{"formula": "EtOH adsorbed on bare TiN(111), ending in Ti", "case": "molecular adsorption, coverage 1.08 nm⁻²", "xc": "rev-vdW-DF2", "remark": "at best metastable, as a reacted form is lower in r2SCAN+rVV10", "length of the shortest adsorbate-to-surface O-Ti bond [Å]": 2.30}